Computed values

## BiTi3 (Cmcm)
r²SCAN results
largest atom-resolved magnetic moment: 0.79 μB
saturation magnetization: 0.00 T
absolute DOS spin polarization at E_F: 0.00 %
energy advantage of parallel spin alignment over the best alternative arrangement: -31 meV per magnetic atom

## ilmenite-type VCuO3 (R-3)
r²SCAN+rVV10, Reuss's bound at 300 K results
r2SCAN-calculated K_Reuss at 300 K: 159.0 GPa

## TlGeF3 (P1)
r²SCAN results
calculated density: 5.35 g/cm3
energy relative to competing phases: 89 meV per atom
cohesive energy per atom: 3.85 eV/atom

## Sn2BaO3 (C2/c)
r²SCAN+rVV10 results
modulus of rigidity: 20 GPa
elastic modulus (E): 54 GPa

## orthorhombic NbCaO3
anisotropic Eliashberg theory in r²SCAN results
anisotropic Eliashberg T_c (r2SCAN): 0.2 K

## NiLuSi2 (Cmcm)
r²SCAN results
calculated density: 7.79 g/cm3
energy relative to competing phases: -39 meV per atom
cohesive energy per atom: 5.38 eV/atom
DOS at E_F: 0.31 per eV per atom

## LaSb3O9 (Cmcm)
r²SCAN results
modulus of rigidity: 62 GPa
elastic modulus (E): 163 GPa

## wolframite-type MgWO4 (P2/c), gap: HSE06, wavelength: 589, thickness: 500
r²SCAN with independent particles and HSE06's gap, where absorption reaches 1 per μm results
remark: by direct transitions alone, 0.08 eV above the indirect gap
threshold energy hν for an absorption coefficient of 1 per micron: 5.02 eV

## chalcopyrite silver aluminium telluride
Boltzmann equation in r²SCAN results
coherence fraction κ_C/(κ_P + κ_C) at 300 K from r2SCAN BTE calculations: 4.97 %
max/min LTC anisotropy at 300 K (DFT-r2SCAN + BTE): 1.05
lattice thermal conductivity along the least conductive direction at 300 K (BTE, r2SCAN): 1.56 W m-1 K-1
r2SCAN BTE mode-averaged phonon linewidth normalized by frequency at 300 K: 2.55 %
direction-averaged lattice contribution to the thermal conductivity at 300 K from Boltzmann transport theory at the r2SCAN level: 1.61 W m-1 K-1
r²SCAN κ_l,avg at T = 300 K and grain size d = 20 nm: 0.613 W m-1 K-1

## V5Si3N (P63/mcm)
r²SCAN, from the Fermi surface results
average plasma frequency: 2.82 eV

## GaY3S6 (Cmc21)
r²SCAN+rVV10 results
calculated density: 3.88 g/cm3
energy relative to competing phases: -10 meV per atom
cohesive energy per atom: 5.48 eV/atom

## CsLiCrO4 (F-43m)
r²SCAN results
formation energy from the elements: -2.17 eV/atom

## MoCa3O6 (R-3)
HSE06 results
high-frequency dielectric constant: 3.71
min. optical phonon freq. (Γ point): 112 cm^-1
highest zone-centre vibrational frequency including the LO shift: 801 cm^-1

## ScInSe3 (Cmc21)
r²SCAN+rVV10 results
remark: or more
maximum directional electron effective mass: 50 mₑ

## Y2MnFeO6 (P21/c)
r²SCAN+U, with HSE06's ε∞ results
highest zone-centre vibrational frequency including the LO shift: 690 cm^-1

## As16S17 (P1)
r²SCAN+rVV10 results
calculated density: 3.38 g/cm3
energy relative to competing phases: 27 meV per atom
cohesive energy per atom: 3.21 eV/atom

## AlSr3O4F (I4/mcm)
strained cells' stresses (r²SCAN) results
AMSET input longitudinal modulus: 182 GPa

## Ni2MnTi3(AsO4)6 (R3)
r²SCAN+U results
phonon mean free path at 50% cumulative lattice thermal conductivity at 300 K (BTE, r2SCAN+U): 20.0 nm
Γ_4ph/Γ_total of heat-carrying phonons at 300 K (r2SCAN+U, BTE): 21.2 %

## BeZnSn2As4 (I-4)
HSE06 results
theoretical smallest direct gap: 1.21 eV

## β-lithium gallium oxide
perturbation theory (r²SCAN) results
high-frequency dielectric constant ε_∞ used in the AMSET calculation: 3.1

## pyrochlore bismuth pyrostannate
r²SCAN results
modulus of rigidity: 80 GPa
elastic modulus (E): 208 GPa

## CdMg3S4 (Pm-3m)
r²SCAN+rVV10 results
formation energy from the elements: -1.44 eV/atom

## Fe5GaAl2 (I4/mmm)
r²SCAN results
calculated density: 6.67 g/cm3
cohesive energy per atom: 4.28 eV/atom

## Mo2WO6 (P42/mnm)
Boltzmann equation in r²SCAN+U results
remark: without scattering by spins
r2SCAN+U anisotropy ratio (max/min) of the lattice thermal conductivity at 300 K: 1.12
lattice thermal conductivity along the least conductive direction at 300 K (r2SCAN+U): 24.01 W m-1 K-1
directionally averaged κ_L at 300 K (BTE, r2SCAN+U): 25.87 W m-1 K-1